Calculated properties

formula & case & functional & remark & harmonic O-H stretch wavenumber [cm-1] & O-H bond length [Å] & Bader charge of H [e] \\
\hline
H interstitial in amorphous InGaZnO4 (cooling rate 270 K/ps) & charge -1, as a hydroxyl whose O is bonded to Ga at 1.83 Å, with the next O 2.31 Å from H & r2SCAN & a learned potential made the glass; this method's wavenumbers just missed their lab check & 3703 & 0.969 & 0.58 \\